{"compound": "Ir₃LaB₂", "space_group": "P6/mmm", "system": "(101̄1)-oriented surface", "method": "r²SCAN", "work function Φ [eV]": 3.5}
{"compound": "BaCaAl8", "space_group": "P4/mmm", "system": "(112) surface", "method": "r²SCAN", "work function Φ [eV]": 3.8}